{"formula": "hexagonal Na6CrS4", "sg": "No. 186", "xc": "SOGGA", "calculated band gap E_g [eV]": 0.00}